We ran HSE06 (partly with r2SCAN force constants) + T-matrix and Boltzmann transport on Zn on Si's site in 3C-SiC (F-43m) (charge -2, no free-carrier scattering, 1e20 defects/cm³, 300 K, relaxation-time approximation) (remark: the same calculation in r2SCAN missed its lab check on dopants that give free carriers; the defect's scattering is probably a little low; may not be converged in the phonon mesh) and found that its frequency up to which the spectral thermal conductivity integrates to 50% of κ_lat is 2.4 THz and its Λph at 50% cumulative κph is 1800 nm.